Computed values

Ru4CoNi3Al8 (I4/mmm)
functional: r2SCAN-L
remark: doubtful: it includes the strain energy of another functional's geometry
ΔE$_{mix}$ vs. P4/mmm RuCoAl$_{2}$ and P4/mmm RuNiAl$_{2}$: -9.226 meV per atom